| Crystal | Symmetry | Method | Result | experiment |
|---|---|---|---|---|
| ScMgZnAl | Pmmm | r²SCAN | magnitude of the Mg quadrupole coupling constant 6.34 MHz; highest zero-field quadrupole resonance frequency of the Mg nuclei 1.90 MHz; zinc electric field gradient (Vzz) 2.26 ×10²¹ V/m²; Zn quadrupolar asymmetry parameter ηQ 0.79; magnitude of the Zn quadrupole coupling constant 6.67 MHz; highest zero-field quadrupole resonance frequency of the Zn nuclei 1.83 MHz | - |
| orthorhombic AgCl₄HgNa | Imma, orthorhombic | r2SCAN+rVV10 | electron effective mass 0.35 m_e | - |
| orthorhombic ordered Ta₀.₉₃₇₅Nb₀.₀₆₂₅ | Cmmm, orthorhombic | r²SCAN | real part of the relative permittivity at 633 nm -4.5; ε2 at 633 nm 6.5 | - |
| orthorhombic Hf₃IrNi₂ | Cmmm, orthorhombic | r²SCAN | average interband dielectric loss factor ε″ over the 800–2500 nm band 34 | - |
| Rb2TeSe | Pnma | r2SCAN+rVV10 | NN Te–Se separation 2.89 Å; NN Rb–Se separation 3.37 Å | - |
| FrP3O8 | P-3 | r²SCAN | hole effective mass in the ab plane 4.5 m_e; hole effective mass along [001] 3.4 m_e | - |
| triclinic C₂CuF₆O₆S₂ | P1̄, triclinic | r2SCAN+rVV10 | largest on-site spin moment (sphere-integrated) 0.74 μB | - |
| triclinic Br₈Hg₂Ru | P1̄, triclinic | r2SCAN+rVV10 | DOS effective mass m*_DOS (holes) 10 m_e; effective valence band density of states (300 K) 8e+20 cm⁻³; splitting between the top valence band and the next same-spin band 0.05 eV | - |
| cubic Cr₂O₃ | Ia3̄, cubic | r2SCAN+U | convex hull distance ΔE_hull 65 meV atom⁻¹; D_calc 5.03 g/cm3 | Cr2O3 (corundum, R-3c): density 5.21 g/cm³ |
| LaY2GaC | P4/mmm | r²SCAN | cell volume per atom 24.7 Å³/atom | - |
| Ni6GeSi | P4/mmm | r²SCAN | heat of formation -0.34 eV atom⁻¹ | - |
| HfPt4Zn2In | P4/mmm | r²SCAN | average Hf Bader charge 1.92 e; average Pt Bader charge -0.99 e; average Zn Bader charge 0.54 e; average In Bader charge 0.96 e | - |